orthorhombic ordered Ba₀.₅Sr₀.₅Mg₂Cu₂ (Cmmm)
functional: AM05
remark: doubtful: it includes the strain energy of another functional's geometry
E_mix (ref. BaMg₂Cu₂ and SrMg₂Cu₂, both I4/mmm): 2.676 meV atom⁻¹